tetragonal (P42/nmc) ZrO2:Nd with Nd at a cation-site fraction of 6.25% and compensating V_O at an O-site fraction of 1.56%, epitaxially strained to the (111) plane of the polar phase at 0% biaxial strain, in its own lowest-energy orientation, single Zr30Nd2O63 SQS
functional: r2SCAN+rVV10
remark: the tetragonal cell is distorted, and is tetragonal only on average
average effective coordination number of Nd: 7.9
average bond length of Nd: 2.398 Å
average effective coordination number of Zr: 6.6
average bond length of Zr: 2.150 Å
average effective coordination number of O: 3.4
average bond length of O: 2.161 Å

Nd-doped m-Hf0.5Zr0.5O2 (P21/c), 12.5 cat% Nd, with 3.12% compensating O vacancies, stress-free, Hf14Zr14Nd4O62 SQS supercell, one configuration
functional: r2SCAN+rVV10
average effective coordination number of Nd: 6.7
average bond length of Nd: 2.356 Å
average effective coordination number of Hf: 6.5
average bond length of Hf: 2.122 Å
average effective coordination number of Zr: 6.5
average bond length of Zr: 2.139 Å

Nd-doped m-HfO2 (P21/c), 6.25 cat% Nd, with 1.56% compensating O vacancies, epitaxially strained to the (111) plane of the polar phase at +2% biaxial strain, in its own lowest-energy orientation, single Hf30Nd2O63 SQS
functional: r2SCAN+rVV10
average effective coordination number of Nd: 6.2
average bond length of Nd: 2.325 Å
average effective coordination number of Hf: 6.6
average bond length of Hf: 2.124 Å
average effective coordination number of O: 3.3
average bond length of O: 2.127 Å